trigonal C$_{2}$NbSi (P3m1, No. 156) / DFT (PBEsol) / formation energy: 0.10 eV/atom
MgPt2 (Fd-3m) / HSE06 hybrid DFT (remark: doubtful: it includes the strain energy of another functional's geometry) / formation energy: -0.64 eV/atom